Computed values

vacuum-separated ZrO2 (001) slab containing 6 cation planes and constructed from the non-centrosymmetric orthorhombic structure (space group Pca2_1), Ps along c, 1 × (F⁻ adsorbed on the + face, F replacing O on the − face) per cell of area 27 Å² | HSE06 on r²SCAN+rVV10 geometries (remark: not checked against measurements; the k-mesh can miss a band edge) | electron affinity from the bulk CBM at the positive polar surface: 1.82 eV | bulk-referenced electron affinity (negative polarization face): 2.88 eV
substrate-free HfO2 film 6 cation layers thick, cut parallel to the (100) plane of the antipolar Pbca crystal, planes indexed using lattice constants 10.0, 5.2, 5.0 Å, after adsorption of 1 NH3 on each face of the 26 Å² cell | HSE06 on r²SCAN+rVV10 geometries (remark: not checked against measurements; sensitive to the arrangement of H; the k-mesh can miss a band edge) | electron affinity E_vac − EC (bulk EC, avg. of both faces): 0.46 eV